First-principles data

Q: What does r2SCAN ΔSCF on r2SCAN+rVV10 geometries give for a surface P atom (bonded to H and 3 In; 0.4 Å below the adsorbate-free surface's top heavy atom) beside the adsorbed product of the step H2O → OH* + H* (H2O dissociates at a bond to H) on bare InP(110) (coverage 0.68 per nm²) (remark: its lab check passed, but had no case like this; the product may have lower forms)?
A: The E_B(P 2p3/2) (adsorbate-free surface E_vac = 0, calibrated to one experimental line) is 134.04 eV, the phosphorus 2p3/2 core-electron binding energy shift (ΔCEBE) from the same level in the substrate is 0.72 eV, the initial-state P 2p3/2 chemical shift referenced to the substrate signal is 0.25 eV and the final-state (screening) contribution to the P 2p3/2 binding energy shift from the substrate line is 0.47 eV.